DFT results

Calculations on ordered Na₀.₅Li₀.₅Cl [I4̄2d] with DFT (r2SCAN) yield an E_f of -2.0 eV/atom.